1. Ba2SiS4 (space group Ama2): AK13 calculated largest energy gap near the Fermi level 4.560 eV, calculated highest occupied to lowest unoccupied eigenvalue gap 4.560 eV
2. Pb2CdS3 (space group P-3m1), sulfur-site selenium (SeS) (next to 3 Cd and 3 Pb), sublattice concentration 1/27: DFT-PBEsol calculated largest energy gap near the Fermi level 0.618 eV, calculated highest occupied to lowest unoccupied eigenvalue gap 0.618 eV
3. SnZnO2 (space group P-1), neutral zinc vacancy (VZn) (site 1 of 2), supercell size: 32 atoms: r²SCAN+rVV10 calculated largest energy gap near the Fermi level 1.136 eV, calculated highest occupied to lowest unoccupied eigenvalue gap 1.136 eV
4. ferropseudobrookite (iron dititanate), neutral native oxygen interstitial (O_i), supercell size: 48 atoms: DFT-HSE06 calculated largest energy gap near the Fermi level 0.852 eV, calculated highest occupied to lowest unoccupied eigenvalue gap 0.723 eV, total spin moment m_s of the cell 26 Bohr magnetons, maximum local spin moment 4.096 Bohr magnetons
5. silver metaborate (space group I-42d), oxygen-site sulfur (SO), sublattice concentration 1/16: DFT-PBEsol calculated largest energy gap near the Fermi level 0.784 eV, calculated highest occupied to lowest unoccupied eigenvalue gap 0.784 eV
6. Cd4STe3 (space group Pmn21): DFT-HSE06 calculated largest energy gap near the Fermi level 1.598 eV, calculated highest occupied to lowest unoccupied eigenvalue gap 1.598 eV
7. Al4NP3 (space group R3m), phosphorus-site antimony (SbP) (site 3 of 3), sublattice concentration 1/12: DFT-HSE06 calculated largest energy gap near the Fermi level 0.383 eV, calculated highest occupied to lowest unoccupied eigenvalue gap 0.383 eV
8. Ga3Al10Zn2P6As9 (space group P1), close dopant pair: DFT-HSE06 calculated largest energy gap near the Fermi level 1.871 eV, calculated highest occupied to lowest unoccupied eigenvalue gap 0.000 eV